Calculated properties

Fm-3m MgO(100)/4H SiC(10-10) interface
functional: r²SCAN+rVV10
work of separation: 1.04 J/m²
minimum interfacial distance: 1.71 angstrom
interface dipole: -1.90 eV

P42/mnm GeO2(100) on P63/mmc WSe2(0001)
functional: r²SCAN+rVV10 with HSE06 band edges
VBO (film − the substrate): -3.98 eV
CBO (film − the substrate): -1.65 eV

F-43m AlP(110) on Fm-3m PbS(100)
functional: r²SCAN+rVV10
work of separation: 0.663 J/m²
minimum interfacial distance: 2.27 angstrom
interface dipole: 1.34 eV

bilayer TaSe2Cl2
functional: r²SCAN+rVV10
remark: this method failed a lab check: work of separation
work of separation: 0.231 J/m²

P63/mmc La(0001)/Fm-3m NaF(100) interface
functional: r²SCAN+rVV10
minimum interfacial distance: 2.64 angstrom
interface dipole: 2.03 eV

I4/mmm TiAl3(001)/Fm-3m NaCl(100) interface
functional: r²SCAN+rVV10
remark: this method failed a lab check: work of separation
work of separation: 0.799 J/m²

Fm-3m NaF(100) on Fm-3m CsH(100)
functional: r²SCAN+rVV10 with HSE06 band edges
VBO (film − the substrate): -4.08 eV
CBO (film − the substrate): 1.53 eV

Pm-3m ScPt3(100)/Pm-3m SrZrO3(100) interface
functional: r²SCAN+rVV10
minimum interfacial distance: 2.05 angstrom
interface dipole: 3.08 eV